When the SiF* adlayer on Si-terminated ZrSi₂(021) (cell axes c < a < b) (simulation cell of 0.92 nm² in the surface plane) is calculated with rev-vdW-DF2 (remark: not checked against measurements; lies above a mixture of thinner and denser layers in rev-vdW-DF2), the mean formation energy per adsorbate (13.1 per nm², against HF(g), SiH4(g) and H2(g)) is -1.08 eV.